Computed values

formula; symmetry; case; functional; remark; static dielectric constant; observed
BeCdSSe; No. 31; (001) plane strained biaxially by +1.6%; PBEsol; -; 9.5; -
zinc tantalate (ZnTa2O6); No. 44; -; r2SCAN; -; 85.5; ZnTa2O6 (Pbcn): static permittivity 38 (ceramic, at microwave frequency)
CaCd2Al2Se6 (calcium cadmium aluminum selenide); No. 1; using the CaMg2Al2Se6 cell parameters; r2SCAN; -; 9.0; -
Y2NaAgS4 (yttrium sodium silver sulfide); No. 6; -; PBEsol; -; 16.2; -
Li2BaTe2; P-3m1; -; PBEsol; -; 10.4; -
BeCsBrCl2; No. 9; uniaxial strain ∥ [100]: +1.2%; r2SCAN; -; 5.2; -
GaAlN2 (gallium aluminum nitride); No. 160; (10-10) plane strained biaxially by +1%; r2SCAN; -; 9.0; -
Fr2CuAgO4; Amm2; -; PBEsol; doubtful; 7.7; -
InGa4N5; I-4m2; -; PBEsol; doubtful; 11.7; -
Al2S2Te; No. 109; -; PBEsol; -; 8.5; -
GeSiC2; No. 115; under 2 GPa pressure; PBEsol; -; 10.7; -
CsAgO2 (cesium silver oxide); No. 15; -; PBEsol; -; 6.9; -